Calculations on tetragonal AlCu2MnSe4 in No. 121 with HSE06 hybrid DFT yield a theoretical spin-resolved band gap (one channel) of 3.03 eV.
With r2SCAN meta-GGA, we obtain for hexagonal Ir2La3PtZn3 in No. 189 a total DOS at the Fermi energy calculated with SOC of 0.54 per eV per atom and an atomization energy per atom with SOC of 4.51 eV/atom.
With r2SCAN meta-GGA, we obtain for ZrNbNiSi2 in C2/m a Zr-site V_zz of -0.84 ×10²¹ V/m², a Zr-site field-gradient asymmetry parameter of 0.35, an unsigned quadrupole coupling constant (QCC) of Zr of 3.57 MHz, a highest pure quadrupole resonance frequency of zirconium of 1.05 MHz, a Nb-site V_zz of 3.98 ×10²¹ V/m² and a Nb-site field-gradient asymmetry parameter of 0.99.
With r²SCAN with spin–orbit coupling, we obtain for hexagonal Ba2CuMg2P3 in No. 194 a spin splitting ΔE_VB of 0.00 meV, a k-linear spin-splitting coefficient of the valence band of 0.00 eV Å, a spin-orbit-induced spin splitting in the conduction band of 0.00 meV and a spin-splitting coefficient α_CB of 0.00 eV Å.
Calculations on monoclinic CoC4O4·4H2O in No. 15 with r²SCAN+U+rVV10 yield a valence-band separation E_v1 − E_v2 within the VBM spin channel of 0.03 eV.
Calculations on monoclinic C4H14F4N2Si in No. 14 with r²SCAN+rVV10 yield an avg. Bader vol. (N) of 11.0 Å^3, an avg. Bader vol. (H) of 5.5 Å^3, an avg. Bader vol. (Si) of 2.5 Å^3, an avg. Bader vol. (C) of 9.2 Å^3 and an avg. Bader vol. (F) of 14.5 Å^3.
Calculations on KNdS2 in R-3m with HSE06 hybrid DFT (remark: 4f levels left out) yield a theoretical smallest direct gap of 3.65 eV.
With r2SCAN meta-GGA, we obtain for Hf2Zn3Al in Fmmm an occupation n_5d per Hf atom of 3.6, a centroid of the occupied Hf 5d PDOS (E_F = 0) of -2.04 eV, an occupation n_3d per Zn atom of 9.9, a centroid of the occupied Zn 3d PDOS (E_F = 0) of -7.41 eV, an occupation n_3p per Al atom of 3.0 and a centroid of the occupied Al 3p PDOS (E_F = 0) of -2.98 eV.